Simulation summary

crystal	functional	remark	log10 of the rate constant for desorption in s⁻¹ at 200 °C	log10 of the rate constant for desorption in s⁻¹ at 300 °C	log10 of the rate constant for desorption in s⁻¹ at 400 °C
Al(EtCp)Cl2 adsorbed on Al-terminated NiAl(100)	detailed balance with unit sticking on r2SCAN+rVV10//rev-vdW-DF2	the same calculation in rev-vdW-DF2 missed its lab check on binding energies; an adsorbate's ring lies on the surface, and has nearly left its metal	-19.1	-12.5	-8.0